{"compound": "Mn5B3 (001) surface", "space_group": "I4/mcm", "method": "DFT-r2SCAN", "electron work function [eV]": 4.60}
{"compound": "Zr5Al4 (30-34) surface", "space_group": "P63/mcm", "method": "DFT-r2SCAN", "electron work function [eV]": 3.95}